Computed values

r2SCAN run on ScZrPt₂Sn₂ (space group R3m) finished: 450 nm reflectance = 53 %, 550 nm reflectance = 47 %, 633 nm reflectance = 39 %, 650 nm reflectance = 37 %
r2SCAN run on RaMgGe (space group P4/nmm) finished: 450 nm reflectance = 47 %, 550 nm reflectance = 48 %, 633 nm reflectance = 51 %, 650 nm reflectance = 51 %
r2SCAN run on ErMgAg (space group P-62m) finished: 450 nm reflectance = 59 %, 550 nm reflectance = 69 %, 633 nm reflectance = 69 %, 650 nm reflectance = 68 %
r2SCAN run on Mg₂Hg (space group Pnma) finished: 450 nm reflectance = 80 %, 550 nm reflectance = 77 %, 633 nm reflectance = 77 %, 650 nm reflectance = 76 %
r2SCAN run on Sr₂RhPdH₆ (space group I4/mmm) finished: 450 nm reflectance = 20 %, 550 nm reflectance = 64 %, 633 nm reflectance = 70 %, 650 nm reflectance = 70 %
r2SCAN run on Y2AgGa (space group Amm2) finished: 450 nm reflectance = 39 %, 550 nm reflectance = 54 %, 633 nm reflectance = 58 %, 650 nm reflectance = 57 %
r2SCAN run on Ni₂As (space group Cmc2₁) finished: 450 nm reflectance = 48 %, 550 nm reflectance = 58 %, 633 nm reflectance = 59 %, 650 nm reflectance = 59 %
r2SCAN run on La₃Pd₂Pt₂Ge₄ (space group Immm) finished: 450 nm reflectance = 38 %, 550 nm reflectance = 37 %, 633 nm reflectance = 44 %, 650 nm reflectance = 45 %
r2SCAN+rVV10 run on Zr2Te3 (space group C2/m) finished: 450 nm reflectance = 35 %, 550 nm reflectance = 37 %, 633 nm reflectance = 39 %, 650 nm reflectance = 39 %
r2SCAN run on Sc₃Ir₂Ga₉ (space group Immm) finished: 450 nm reflectance = 53 %, 550 nm reflectance = 57 %, 633 nm reflectance = 54 %, 650 nm reflectance = 54 %
r2SCAN run on ScRuAs (space group P-62m) finished: 450 nm reflectance = 47 %, 550 nm reflectance = 45 %, 633 nm reflectance = 48 %, 650 nm reflectance = 48 %
r2SCAN run on Ag4Au8Ga (space group Pmm2) finished: 450 nm reflectance = 53 %, 550 nm reflectance = 84 %, 633 nm reflectance = 88 %, 650 nm reflectance = 88 %